Computed values

compound & case & method & remark & result \\
\hline
neutral aqueous hydrolysis of Zn(OH)(H$_2$O)$_2$–SH (a cluster mimicking ZnS) at the Zn–S bond & 3 further explicit waters, in pure water, hydrolysis & ωB97M-V/C-PCM//B3LYP-D4 & this method missed its lab check; the metal has fewer neighbors than in many solids, so may react far more easily than its film; the metal may hold too few waters; ωB97M-V's barriers on metals are below measured ones & Gibbs energy barrier at 25 °C (largest rise from the reactants or any minimum reached first) 62.9 kJ/mol; log10 of the Eyring rate per bond in s⁻¹ (25 °C, in pure water) 1.8 \\
CoCl$_2$* + H* → CoCl* + HCl* on Si-terminated CoSi$_2$(111) with a H precoverage of 10.8 per nm² & 1.12 nm² cell & rev-vdW-DF2 & this method missed its lab check on clean surfaces' barriers; the layer rearranges into a higher form than its reference, and a lower one may exist; the barrier may be too low, as DFT didn't follow the whole path & activation barrier from the separately adsorbed reactants 1.45 eV; reverse activation barrier from the separately adsorbed products 0.54 eV \\
CH$_2$CHCH on nickel-terminated δ-Ni$_2$Si(100) (axes b < a < c) with a pre-existing silicon coverage of 15.3 atoms per nm² & 1.05 nm² cell & optB88-vdW//rev-vdW-DF2 & the same calculation in rev-vdW-DF2 missed its lab check on clean surfaces; the surface itself rearranges & formation energy (against CH4(g) and H2(g)) 2.31 eV; change in adsorption energy from the clean surface (positive if weaker) -0.55 eV \\
Si & substitutional Al atom next to a substitutional Sn atom (AlSi–SnSi), net spin 1 μB at charge 0 and 0 μB at charge -1 & HISS & the pair isn't bound at some charges; such values missed their lab check & vertical emission energy if radiative (electron capture at charge 0) 0.91 eV; vertical photoionization energy (electron release from charge -1) 1.26 eV; vertical emission energy if radiative (hole capture at charge -1) 0.16 eV; vertical photoionization energy (hole release from charge 0) 0.51 eV \\